Computed values

compound	case	theory	remark	IP_vert [eV]	ionization energy (adiabatic) [eV]	AEA (anion consists of loosely bound fragments) [eV]	VDE (anion optimizes to a loose complex of fragments) [eV]
gaseous P(SH)3	name: tris(sulfanyl)phosphine	r²SCAN-D4//ωB97X-D3(BJ)	not checked against measurements	8.44	8.17	1.35	2.05